When BaBOF3 [Ama2] is calculated with hybrid DFT (HSE06), the computed smallest valence-to-conduction band separation at the same k-point is 8.03 eV.
When K4RhO4 [I4/m] is calculated with DFT (r2SCAN), the crystallographic density D_x is 3.28 g/cm3, the energy above the convex hull of competing phases is -80 meV per atom and the cohesive energy E_c is 3.57 eV atom⁻¹.